First-principles data

DFT-r2SCAN gives a Ga atom (with a share of the trapped electrons; neighbours O at 1.86, 1.87 and 1.91 Å; nearest metal In at 2.64 Å; 2.85 Å from the defect) at interstitial H (charge -1; as a hydroxyl; nearest metals Zn at 2.7 Å, In at 2.8 Å, Ga at 2.8 Å, In at 3.0 Å and Zn at 3.1 Å) in underdense amorphous InGaZnO4 of density 5.24 g/cm³ (remark: a learned potential made the glass; metals trap two of the electrons, and in HSE06 such forms are almost never as stable as charge +1; includes a lasting rearrangement of the glass) a s-electron gain inside the atomic sphere vs. the same atom with no defect of 0.09.